Computed values

crystal; symmetry; system; theory; result; measured
YSi2; P6/mmm; -; r2SCAN, harmonic; "lowest optical phonon at Γ (negative if imaginary) by r2SCAN 119 cm⁻¹; highest phonon at Γ without the LO shift by r2SCAN 415 cm⁻¹; lowest phonon among the waves that double the cell (negative if imaginary) by r2SCAN 61 cm⁻¹; top of the phonon spectrum by r2SCAN 436 cm⁻¹"; -
AsH₃; No. 160; -; r2SCAN; energy of formation 0.09 eV/atom; -
Li₂NiAt₆; No. 162; -; r2SCAN; volume 36.5 Å³/atom; -
LaY; No. 166; -; anisotropic Eliashberg theory in PBEsol; superconducting temperature by anisotropic Eliashberg theory 5.8 K; LaY (phase not stated): superconducting temperature = 1.7 K
ordered NaBeAs₀.₅P₀.₅; No. 187; -; r2SCAN; energy of formation -0.55 eV/atom; -
Li3MgAu2In2; P-4m2; -; r2SCAN; "bulk modulus 67 GPa; shear modulus 30 GPa; Young's modulus 78 GPa"; -
BaNiGeN; No. 129; -; r2SCAN; "phonon-limited resistivity at 300 K along the best direction in r2SCAN 71.38 μΩ cm; ratio of the highest to the lowest resistivity by direction in r2SCAN 2.47; phonon-limited resistivity at 77 K by Ziman's formula in r2SCAN 15.87 μΩ cm; rise of the phonon-limited resistivity with temperature at 300 K 0.36 % per K; Drude lifetime of the electrons at 300 K in r2SCAN 5.4 fs; plasma energy in r2SCAN 3.20 eV"; -
ordered KNa₁.₅Li₀.₅Sb; No. 115; -; HSE06; theoretical least direct gap 1.60 eV; -
CoNiSb2; P-3m1; element: Sb; r2SCAN, harmonic; root-mean-square displacement of Sb along one axis at 298 K by r2SCAN 0.069 Å; -
InS; Pbca; -; r2SCAN+rVV10; energy of formation -0.70 eV/atom; InS (Pnnm): formation enthalpy = -138.1 kJ/mol (298.15 K)
LuPd₂Au; No. 119; -; PBEsol; net moment 0.00 μB/atom; -
AuI₂Cl; No. 92; no spin; r2SCAN+rVV10; "density 6.25 g/cm³; cohesive energy 2.19 eV/atom"; -